Calculated properties

Task: estimate the hybrid DFT (HSE06) result for interstitial Ta in zinc-blende GaP in F-43m.
Answer: d_NN(Ta–Ga) at q = +2 2.61 angstrom, d_NN(Ta–Ga) at q = +1 2.51 angstrom, d_NN(Ta–Ga) at q = 0 2.49 angstrom and d_NN(Ta–Ga) at q = -1 2.50 angstrom

Task: estimate the r2SCAN+rVV10 result for interstitial Ta in zinc-blende GaSb in F-43m.
Answer: d_NN(Ta–Ga) at q = +2 2.75 angstrom and d_NN(Ta–Ga) at q = 0 2.58 angstrom